[PBEsol+DMFT] Ba2CrWNi2As4 (#21), SL with (m, n) = (2, 2): calculated band gap = 0.00 eV